Crystal & Symmetry & Method & Remark & Energy difference ΔE with respect to the R-3m phase [meV per atom] \\
\hline
Ba2AuN & Cmcm & HSE06 & doubtful: it includes the strain energy of another functional's geometry & 5.19 \\